compound; case; theory; result
gaseous B2Br4⁺; doublet, cation of: diboron tetrabromide; ωB97X-D3(BJ); "Hirshfeld (stockholder) charge of each Br atom 0.20 e; Hirshfeld (stockholder) charge of each B atom 0.10 e; Hirshfeld spin on each Br 0.15; Hirshfeld spin on each B 0.19"
gaseous CF2BrCF2Br; name: 1,2-dibromotetrafluoroethane; ωB97X-D3(BJ); "Hirshfeld (stockholder) charge of each Br atom 0.01 e; Hirshfeld (stockholder) charge of each C atom 0.11 e; Hirshfeld (stockholder) charge of each F atom -0.06 e"